Simulation summary

## F-covered α-cristobalite SiO2(101), 4.9 F per nm², ligand transfer F* + SiHCl(CH3)2 → Cl* + SiHF(CH3)2, which hands Cl to a top Si atom (originally bonded to 3 O and 1 F), 1.63 nm² cell
r2SCAN+rVV10 results
remark: this method missed its lab check on barriers
forward activation barrier starting from the adsorbed reactant: 1.90 eV
energy of the TS referenced to the separated reactants: 1.48 eV
ETS − E_products(ads): 1.63 eV
Ea,overall (largest rise from any state to a later one, incl. desorption): 1.90 eV